formula & space group & method & remark & heat of formation [eV/atom] \\
\hline
CSe2 & Pnma & LDA & doubtful: it includes the strain energy of another functional's geometry & 0.92 \\